C14 NdRe2(0001) surface, terminated by a half layer of Re over Nd / r2SCAN meta-GGA / surface energy γ 1.73 J m-2
Y2FeGaC (P4/mmm), (001) surface, ending in half a plane of FeGa over Y2C / r2SCAN meta-GGA / surface energy γ 1.71 J m-2